Task: estimate the r2SCAN+rVV10 result for single Sr atom on free-standing graphene with a six-atom vacancy (one ring removed) whose 6 edge atoms are each terminated by one F (at the highest point of the minimum-energy path through the sheet).
Answer: d⊥ from the sheet mid-plane 1.01 Å, atoms-in-molecules (AIM) charge on Sr 1.68 e, Hirshfeld spin population of Sr, N↑ − N↓ 0.00 μ_B, net magnetic moment (spin) 0.0 μ_B, nearest-neighbour Sr–F distance 2.25 Å and nearest-neighbour Sr–C distance 2.62 Å

Task: estimate the r2SCAN+rVV10 result for one Sr atom on free-standing 1L 1H-MoS2 with a 21.8°-misoriented 5-7 tilt boundary with Mo-Mo bonds (where the atom settles on the sheet) (remark: this method missed its lab check).
Answer: d⊥ from the sheet mid-plane 2.98 Å

Task: estimate the r2SCAN+rVV10 result for one Au atom on free-standing monolayer 1H-MoS2 with two S vacancies, one in each face and as close as they can be, at 4% biaxial tension (where it lands) (remark: this method missed its lab check).
Answer: d⊥ from the sheet mid-plane 1.95 Å

Task: estimate the r2SCAN+rVV10 result for one In atom on free-standing monolayer 1H-MoS2 with two S vacancies, one in each face and as close as they can be, at 2% biaxial tension (where it lands) (remark: this method missed its lab check).
Answer: d⊥ from the sheet mid-plane 2.92 Å

Task: estimate the r2SCAN+rVV10 result for one Si atom on free-standing monolayer h-BN with a four-atom hole (one N and its three neighbours) (position: landing site) (remark: bonds of the sheet break open).
Answer: absolute height relative to the sheet midplane 0.00 Å, partial charge on Si (Bader) 1.85 e, local moment of Si in the PAW sphere 0.00 μ_B, minimum Si(guest)–N(sheet) distance 1.71 Å, maximum atomic displacement in the sheet 0.56 Å and net spin moment 0.00 μ_B

Task: estimate the r2SCAN+rVV10 result for Pb adatom on freestanding h-BN monolayer with one missing hexagonal ring (six atoms) (where the atom settles on the sheet) (remark: this method missed its lab check).
Answer: d⊥ from the sheet mid-plane 0.35 Å

Q: What does r2SCAN+rVV10 give for a free-standing graphene membrane with a 21.8° 5-7 tilt grain boundary and one N atom (saddle-point configuration for penetration) (remark: bonds of the sheet break open)?
A: The absolute height relative to the sheet midplane is 0.12 Å, the partial charge on N (Bader) is -1.48 e, the local moment of N in the PAW sphere is 0.13 μ_B, the minimum N(guest)–C(sheet) distance is 1.27 Å, the maximum atomic displacement in the sheet is 1.08 Å and the sheet deformation energy is 4.54 eV.

Task: estimate the r2SCAN+rVV10 result for an isolated Ne atom on free-standing pristine single-layer 1H-MoTe2 (saddle-point configuration for penetration).
Answer: absolute height relative to the sheet midplane 1.00 Å, partial charge on Ne (Bader) -0.17 e, minimum Ne(guest)–Mo(sheet) distance 2.45 Å, minimum Ne(guest)–Te(sheet) distance 2.53 Å, opening enlargement, mean lateral displacement of the nearest Mo atoms away from the guest 0.19 Å and opening enlargement, mean lateral displacement of the nearest Te atoms away from the guest 0.37 Å

Q: What does r2SCAN+rVV10 give for isolated Hf atom on substrate-free 1H-MoTe2 single layer with a through-thickness Te divacancy, one Te atom missing from each face at the same lateral site (where the atom settles on the sheet) (remark: this method missed its lab check)?
A: The d⊥ from the sheet mid-plane is 1.88 Å.

Q: What does r2SCAN+rVV10 give for one Mg atom on free-standing monolayer 1H-MoTe2 with two Te vacancies, one in each face and as close as they can be (at the transition state for passing through)?
A: The d⊥ from the sheet mid-plane is 1.44 Å, the atoms-in-molecules (AIM) charge on Mg is 1.45 e, the Hirshfeld spin population of Mg, N↑ − N↓ is 0.06 μ_B, the net magnetic moment (spin) is 2 μ_B, the nearest-neighbour Mg–Mo distance is 2.82 Å and the deformation energy of the sheet is 2.15 eV.

Task: estimate the r2SCAN+rVV10 result for one S atom on free-standing monolayer 1H-WSe2 with two Se vacancies, one in each face and as close as they can be (at the transition state for passing through) (remark: bonds of the sheet break open).
Answer: absolute height relative to the sheet midplane 0.00 Å, partial charge on S (Bader) -0.90 e, local moment of S in the PAW sphere 0.10 μ_B, minimum S(guest)–W(sheet) distance 2.25 Å, maximum atomic displacement in the sheet 0.64 Å and sheet deformation energy 3.81 eV

Q: What does r2SCAN+rVV10 give for one Pb atom on free-standing monolayer 1H-MoSe2 with two neighbouring empty Se columns (at the transition state for passing through)?
A: The d⊥ from the sheet mid-plane is 0.88 Å, the atoms-in-molecules (AIM) charge on Pb is -0.05 e, the Hirshfeld spin population of Pb, N↑ − N↓ is 0.01 μ_B, the net magnetic moment (spin) is 0.0 μ_B, the nearest-neighbour Pb–Mo distance is 2.60 Å and the deformation energy of the sheet is 2.80 eV.